[r2SCAN meta-GGA] Al7BN8 (space group Cm), vanadium (V, which isn't a vacancy) on Al's site, an ordered alloy, on the 4b site with 4 N neighbours at a mean 1.90 Å: nearest-neighbour V–N distance, charge state -1 = 2.04 Å, off-center distance of the V dopant, charge state -1 = 0.24 Å, nearest-neighbour V–N distance, charge state -2 = 2.04 Å, off-center distance of the V dopant, charge state -2 = 0.30 Å